formula	symmetry	case	theory	remark	result
ordered Hf$_{0.5}$Zr$_{0.5}$O$_2$	Pc	H–Ga complex (H$_\text{i}$–Ga$_\text{Hf}$), polar orthorhombic phase, Hf and Zr in alternate (001) planes, charge +1, spin 1/2, about C1 symmetry, nucleus: Hf with 7 O at 2.02 to 2.23 Å, 2.02 Å from the atom with the most spin	HSE06	a lower, rearranged state exists; the isotropic part lacks core polarization	¹⁷⁷Hf principal hyperfine coupling constant (smallest in magnitude) -24.5 MHz; ¹⁷⁷Hf A-tensor eigenvalue of intermediate magnitude -25.9 MHz; ¹⁷⁷Hf A-tensor eigenvalue of largest magnitude -27.1 MHz
hydrogen loss from adsorbed (CH3)2NNH2 ((CH3)2NNH2* → CH3N(CH2)NH2* + H*) on the Ir(111) slab carrying 1.9 preadsorbed C5H4Me groups per nm²	-	surface cell area 1.61 nm²	optB88-vdW//rev-vdW-DF2	the same calculation in rev-vdW-DF2 missed its lab check on clean surfaces' barriers	transition-state energy relative to the adsorbed reactant 0.92 eV
amorphous In-Ga-Zn oxide (In:Ga:Zn = 1:2:1)	-	O atom (of those within 4 Å) whose 1s level changes most at an O vacancy (charge +2)	LAK ΔSCF on r²SCAN geometries	not checked against measurements; a learned potential made the glass; without the cell's charged background, about 0.2 eV higher per unit of positive charge; some sites aren't minima in HSE06; some sites include a lasting rearrangement of the glass	O 1s XPS binding energy shift from the oxygen average of the defect-free film, mean of the 3 sites coordinated to 2 In and 1 Ga -0.19 eV; O 1s XPS binding energy shift from the oxygen average of the defect-free film, mean of the 3 sites coordinated to 1 In and 2 Ga 0.43 eV; O 1s XPS binding-energy shift from the element's average in the defect-free film (mean over the 4 sites with a bonding environment of 1 In, 2 Ga and 1 Zn) 0.89 eV
amorphous oxide of In and Ga in the atomic ratio 1:2	-	H atom (of a hydroxyl; nearest O at 0.979 and 2.08 Å; its O has Ga at 1.96 Å (which has 5 O), In at 2.18 Å (6 O), In at 2.60 Å (4 O)) at interstitial H (charge -1; as a hydroxyl; nearest metals Ga at 2.5 Å, In at 2.7 Å, Ga at 3.1 Å, In at 3.2 Å and Ga at 3.2 Å)	HSE06 on r²SCAN geometries	such values missed their lab check, which had only other elements; a learned potential made the glass; the structure isn't a minimum in HSE06; metals trap two of the electrons, and in HSE06 such forms are almost never as stable as charge +1; includes a lasting rearrangement of the glass	²H NMR quadrupolar coupling parameter C_Q 0.256 MHz; EFG asymmetry parameter η 0.06
interstitial O near the interface of SiO2 on 4H-SiC(1-100)	-	0.1 Å into the amorphous SiO2 from interface 2, bonded to 3 Si at charge +2, bonded to 2 Si at charge -2	TASK	one site in one model; includes a wider rearrangement of the stack; the defect moves or rebonds away from this site; the same calculation in HSE06 missed its lab check	thermodynamic transition level ε(+1/0) relative to the 4H-SiC valence band maximum 1.07 eV
Ni3Si	Pm-3m	Ca migration by the vacancy mechanism, on Ni's site, paired with a vacancy of Ni	RPBE on r²SCAN geometries	not checked against measurements; activation energies built on it missed their lab check	migration barrier in all three dimensions 1.77 eV; highest saddle-point energy for solute jumps, relative to the most stable solute–vacancy pair 1.77 eV
Si$_3$N$_4$ capped with SiO$_2$	-	Si atom (bonded to 1 O at 1.62 Å and 3 N at 1.75 to 1.77 Å; 3.6 Å from the defect's centre; 1.6 Å into the amorphous Si3N4 from the interface) at an N vacancy with added Cl (charge 0; 1.9 Å into the amorphous SiO2 from the interface) in a stack	r²SCAN ΔSCF on HSE06 geometries	atoms' shifts narrowly missed their lab check; one small model of the interface; atoms move off their sites; the frozen core made Si's shifts 12% too large in test molecules	defect-induced shift in the Si 2p binding energy of the same atom 0.25 eV
AlSb:Si (F-43m, N_Si = 5.4×10²⁰ cm⁻³, 3.12% of Sb sites)	-	periodically arranged neutral dopants, cell fixed to the undoped r2SCAN+rVV10 one	r2SCAN	not checked against measurements	mean Δa/a$_0$ (free cell) -0.251 %; (Δa/a)/N$_{dopant}$ -4.68 Å3; calculated band gap change due to dopant-induced lattice strain alone -0.010 eV
non-crystalline Ta$_2$O$_5$	-	reaction Ta-O + CH3OH → Ta-OCH3 + H-O of one molecule with one Ta-O bond, for one representative 1.84 Å Ta–O bond, attacked Ta coordinated by 6 O, leaving O by 2 Ta, Ta–O–Ta angle 145°	PBE0-D3(BJ) on r²SCAN+rVV10 geometries	a learned potential made the glass; the attacked bond doesn't fully break; a higher saddle may lie on the way; the search may have missed a lower form	calculated HOMO–LUMO gap of the transition-state cell at Γ 5.32 eV
tungsten deposition via W(C$_6$H$_6$)$_2$(g) → W(s) + 2 C$_6$H$_6$(g)	-	-	CCSD(T) with measured sublimation enthalpies	-	298 K reaction enthalpy -2.23 eV
the reaction cyclo[C(CHCH3)CHCHCHCH]* → cyclo[C(CHCH2)CHCHCHCH]* + H* on Al-terminated Ni2Al3(10-11)	-	-	RPBE//rev-vdW-DF2	-	transition-state energy relative to the adsorbed reactant 1.25 eV; apparent activation energy relative to the gas-phase reactant -0.31 eV
hydroxylated monoclinic HfO2(-111), with 2.3 terminal OH and 2.3 bridging OH per nm²	-	O atom (bonded to C; O-C 1.14 Å; one of 2 alike) of intact adsorbed Cr(CO)6, coverage 0.76 per nm²	r²SCAN ΔSCF on r²SCAN+rVV10 geometries	its lab check passed, but had no case like this; a bond of the surface opens; less sure, as electrons probably drifted into a level that the hole pulls down	O 1s binding energy (referenced to the vacuum level of the adsorbate-free surface, calibrated to one measured line) 538.48 eV; XPS chemical shift of O 1s from the substrate component 3.27 eV; ΔBE_final(O 1s) vs. substrate peak 0.83 eV
bare ZrN(100) surface	-	ordered monolayer of the phosphonic acid C6H7O3P (R-PO(OH)2 → RPO3H* + ½ H2, R = phenyl), 3.18 molecules/nm², 1 per cell	rev-vdW-DF2	this kind of calculation missed its lab check; such tilts were far too large	polar angle of the tail axis measured from the substrate normal 39 degrees
monoclinic (P21/c) Hf0.5Zr0.5O2 with N on 3.12% of the anion sites and compensating vacancies on 1.56% of the O sites	-	clamped to the polar phase's (001) plane at -2% biaxial strain, in its own lowest orientation, one quasi-random Hf16Zr16O61N2 cell	r²SCAN+rVV10	not checked against measurements	shortest pseudocubic lattice parameter 4.941 Å; middle pseudocubic lattice parameter 5.143 Å; longest edge of the pseudocubic cell 5.366 Å
C-type yttrium oxide	-	Zr–Al complex (Zr$_\text{Y}$–Al$_\text{Y}$), charge -1, on the Y site with 6 O at 2.25 to 2.33 Å, atom: Zr with 6 O at 2.01 to 2.23 Å, part of the defect	HSE06 ΔSCF on r²SCAN geometries	such values missed their lab check, which had only other elements	Zr 3d XPS chemical shift vs. Zr on the Y site (q = +1) -0.86 eV
NiAl growth by thermal ALD from nickel N,N'-dimethylacetamidinate, Ni(Me-amd)2, and then AlH(CH$_3$)$_2$ on aluminum-terminated NiAl(100)	-	doses: 10 Pa for 2 s then 100 Pa for 10 s, with 5 s purges, Me-amd: N,N'-dimethylacetamidinate	a mean-field microkinetic model on rev-vdW-DF2 (worse than guessing on published processes)	this model missed its lab check; growth from the precursor alone may be false; the precursor already loosens a ligand as it lands; the model has no sink for the precursor's carbon, so any that stays limits growth; saturation is unsure, as dense layers rebuild the surface; by-products leave only because the model's crowding weakens their binding; the cycles deposit an excess of the co-reactant's metal, with solid C favoured; the co-reactant alone keeps depositing its own metal	net growth per cycle (GPC) of Al at 400 °C 1e+06 atoms/nm²; net growth per cycle (GPC) of Ni at 400 °C 0.0089 atoms/nm²
gaseous MgCl(NEtMe)	-	name: chloro(ethylmethylamido)magnesium	binary-encounter-Bethe (BEB) theory on Hartree-Fock orbitals with an ωB97M-V threshold	not checked against measurements	Maxwellian electron-impact ionization rate coefficient at T$_e$ = 2 eV 6.6e-16 m³/s; Maxwellian electron-impact ionization rate coefficient at T$_e$ = 3 eV 4.2e-15 m³/s; Maxwellian electron-impact ionization rate coefficient at T$_e$ = 5 eV 2.4e-14 m³/s; Maxwellian electron-impact ionization rate coefficient at T$_e$ = 10 eV 1.2e-13 m³/s
antipolar orthorhombic Pbca Hf$_{0.5}$Zr$_{0.5}$O$_2$ with a calcium cation fraction of 6.25% and a compensating oxygen-vacancy concentration of 3.12% of O sites	-	in-plane lattice fixed to the polar phase's (001) plane at -2% biaxial strain, most stable orientation of this phase, one Hf$_{15}$Zr$_{15}$Ca$_2$O$_{62}$ special quasirandom structure	LDA	not checked against measurements	shortest pseudocubic lattice parameter 4.902 Å; middle pseudocubic lattice parameter 5.097 Å; longest edge of the pseudocubic cell 5.222 Å
alpha-alumina	-	vacancy–Mg complex (Va$_\text{O}$–Mg$_\text{Al}$), net spin moment: 1 μB for charge 0, 0 μB for charge -1	HSE06	such values missed their lab check	energy released on relaxing charge state 0 from the equilibrium geometry of charge state -1 to its own 1.64 eV; Huang–Rhys factor S for relaxation in charge state 0 from the geometry of charge state -1 25; ħΩ (charge 0, 0/-1 configuration coordinate) 58 meV; energy released on relaxing charge state -1 from the equilibrium geometry of charge state 0 to its own 1.59 eV; Huang–Rhys factor S for relaxation in charge state -1 from the geometry of charge state 0 24; ħΩ (charge -1, 0/-1 configuration coordinate) 58 meV
zincblende gallium arsenide	F-43m	S–Ga complex (S$_\text{As}$–Ga$_\text{As}$), charge +1, spin 1, about Cs symmetry, nucleus: As with 4 Ga at 2.45 to 2.49 Å, 3.94 Å from the atom with the most spin, mean of 2 alike	DD-PBE0 on HSE06 geometries	the ground state is unsure	C$_Q$(⁷⁵As) -25.0 MHz; spin-up minus spin-down electron count in the atom's Voronoi cell 0.067 electrons
3C-gallium phosphide	-	interstitial Sb diffusion, path: the lowest for long-range travel, charge -1	r2SCAN	not checked against measurements	barrier height for migration 1.79 eV
six-coordinated surface site of ScF$_3$(100)	-	reaction Sc* + 3 F* + 2 H(Me2amd)(g) → Sc vacancy + ScF(Me2amd)2(g) + 2 HF(g) (Me2amd = N,N'-dimethylacetamidinate) at a top Sc atom (originally bonded to 6 F), 1.62 nm^2 surface supercell	HSE06-D3(BJ)//r²SCAN+rVV10	r2SCAN+rVV10 missed its lab check on which materials etch; includes a rearrangement of the surface; the vacancy's form may be peculiar to r2SCAN+rVV10	ΔE$_{rxn}$ per atom removed (overall reaction) 5.34 eV
OH/H$_2$O (3:1) on AlN(0001), one ligand per top Al atom	-	recoil ejection of Al(OH2) from the surface, Al(OH$_2$) launched as a whole along the outward normal, its Al having 3 bonds to surface N and lying 2.36 Å below the outermost atom, 1.00 nm² surface cell, T = 0 K	r2SCAN	not checked against measurements	single-point removal energy of neutral Al(OH$_2$) with no geometry optimization 15.00 eV
H interstitial in amorphous In-W-O (In:W = 5:1)	-	sample #4, 165 atoms	HSE06 (relaxed in HSE06) + transition-state theory with r²SCAN prefactors	a learned potential made the glass; the activation energy is too high, to judge by measurements on In-Ga-Zn oxides	log10 defect diffusivity (cm²/s), 100 °C, E$_F$ at conduction band minimum, trapping at q = -1 -19.1; log10 defect diffusivity (cm²/s), 200 °C, E$_F$ at conduction band minimum, trapping at q = -1 -15.4; log10 defect diffusivity (cm²/s), 300 °C, E$_F$ at conduction band minimum, trapping at q = -1 -13.0; log10 defect diffusivity (cm²/s), 400 °C, E$_F$ at conduction band minimum, trapping at q = -1 -11.2